* lanthanum lutetium oxide [P3m1, #156]: SevenNet-l3i5 (machine-learned potential) lowest q = 0 optical phonon frequency ν_opt (minus sign if imaginary) 89.47 cm^-1
* AlB2N2As [Cm, #8], lattice parameters set to AlB2N2P values: DFT-LDA calculated lowest direct band-gap energy E_dir 1.193 eV
* niobium arsenide [I41md, #109]: DFT (PBEsol) GH 94.04 GPa, isotropic Young's modulus in the Voigt–Reuss–Hill (VRH) scheme 239.8 GPa, stiffness matrix element C11 290.7 GPa, stiffness matrix element C12 155.1 GPa, stiffness matrix element C13 123.5 GPa, stiffness matrix element C33 232.7 GPa
* YScIn2N4 [Fmmm, #69], +1.5% [010] uniaxial strain: vdW-DF volume per atom 13.8 Å^3/atom
* GaAl2BP4 [Pmm2, #25]: DFT (PBEsol) (remark: doubtful) average high-frequency dielectric constant 9.968, n∞ (orientational average) 3.157
* ordered W0.5Mo0.5O3 [Cmm2, #35]: DFT (PBE) (remark: doubtful) harmonic average of the effective mass of holes over crystal directions 1.737 m_0
* Na2BaMgPNO8 [P3, #143], +1.2% [11-20] uniaxial strain: PET-OMAD-S (machine-learned potential) ΔE vs. the undeformed cell 0.583 meV/atom, uniaxial normal stress (compression negative) 1.367 GPa
* Sb6STe8, isolated sheet: AM05 ionisation energy 4.94 eV